Simulation summary

According to rev-vdW-DF2, the band of the Si-O stretch of OH bonded to Si (mixed with the motion of the slab's own bonds; 5 modes per cell) at the reacting site after the step O-HfCl3* + Me2NNH2 → O-HfCl2(NHNMe2)* + HCl (earlier: HfCl4 binds at O-H and loses Cl as HCl) on alpha-cristobalite SiO₂ (101) surface carrying 4.9 × 10¹⁴ single silanols/cm² (1.6 nm² cell) (remark: not checked against measurements; the product may have lower forms) has an infrared band strength per cell for out-of-plane polarisation of 50 km/mol.